Calculations on FeNiP4 [No. 10] with DFT-LDA (remark: doubtful: it includes the strain energy of another functional's geometry) yield a formation energy of -0.55 eV per atom.
Calculations on K4CdAsP [No. 160] with r2SCAN+D3(BJ)-ATM yield a formation energy of -0.51 eV per atom.